Compound, System, Theory, Remark, Result
β-Si₃N₄(0001) covered with NH₂ (6.0 nm⁻²) and NH (6.0 nm⁻²), "band of the antisymmetric deformation of CH3 bonded to C (mixed with the antisymmetric deformation of CH3 bonded to N; scissor of CH2 bonded to C and N; 7 modes per cell) at the reacting site after the step N-H* + Hf(NEtMe)4 → N-Hf(NEtMe)3* + HNEtMe, 1.5 nm² cell", DFT (PBEsol), "not checked against measurements; the product may have lower forms; rough, from few k-points", "infrared intensity (per cell, summed over both in-plane directions) 48 km/mol"
hydroxyl-terminated monoclinic HfO₂(1̄11) with 2.3 terminal and 2.3 bridged OH per nm² plus 2.3 coadsorbed H₂O per nm², "band of the O-H stretch of hydrogen-bonded OH bonded to two Hf (3 modes per cell), 1.3 nm² cell", rev-vdW-DF2, not checked against measurements, "infrared intensity (per cell, field normal to the surface) 43 km/mol"
amorphous SiO₂ surface model (OH coverage = 4.1 nm⁻²), "band of the Si-H stretch of SiH bonded to Cl and two O (one mode per cell) at the reacting site after the step O-SiHCl2* + H2O → O-SiHCl(OH)* + HCl (earlier: SiHCl3 binds at O-H and loses Cl as HCl), 1.5 nm² cell", rev-vdW-DF2, "not checked against measurements; one small patch, and a learned potential made the glass; the product may have lower forms", "infrared intensity (per cell, field normal to the surface) 34 km/mol"
hydrogen-terminated silicon (111) with one hydrogen atom on every surface atom, "band of the Si-H stretch of SiH bonded to three Si (the lower in wavenumber of 2 such; one mode per cell) at the reacting site after the step Si-H* + SiMe3(NMe2) → Si-SiMe3* + HNMe2, 1.2 nm² cell", DFT (PBEsol), "not checked against measurements; the product may have lower forms; rough, from few k-points", "infrared intensity (per cell, summed over both in-plane directions) 1.1 km/mol"
"Ge(100)-(2×1), with one H on each dimer atom", "band of the antisymmetric C-H stretch of CH3 bonded to C (6 modes per cell) at the reacting site after the step Ge-H* + Hf(NEtMe)4 → Ge-Hf(NEtMe)3* + HNEtMe, 1.3 nm² cell", DFT (PBEsol), "not checked against measurements; the product may have lower forms; rough, from few k-points", "infrared intensity (per cell, summed over both in-plane directions) 130 km/mol"
"NH₂/NH₃-terminated GaN(0001) (3:1 ratio, all surface Ga atoms capped)", "band of the torsion of NH2 bonded to Ga (mixed with the Ga-N stretch of NH2 bonded to Ga; the 2nd highest in wavenumber of 4 such; 2 modes per cell), 1.0 nm² cell", r2SCAN+rVV10, not checked against measurements; the slab has an unscreened polarization field, "infrared intensity (per cell, field normal to the surface) 0.1 km/mol"
clean Si0.5Ge0.5(001)-2×1, "band of the antisymmetric Si-H stretch of SiH3 bonded to Si (one mode per cell) at the reacting site after the step SiH4(g) → SiH3* + H* (at the two atoms of one dimer (bare Si and bare Si)), 2.5 nm² cell", rev-vdW-DF2, not checked against measurements; the product may have lower forms, "infrared intensity (per cell, field normal to the surface) 1.8 km/mol"
saturated AlN(101̄0) with one Al–NH₂ bond per topmost Al and one N–H bond per topmost N, "band of the N-H stretch of hydrogen-bonded NH2 bonded to Al (one mode per cell) at the reacting site after the step N-H* + HfCl4 → N-HfCl3* + HCl, 0.9 nm² cell", HSE06-D3(BJ), not checked against measurements; the product may have lower forms, "infrared intensity (per cell, field normal to the surface) 1.7 km/mol"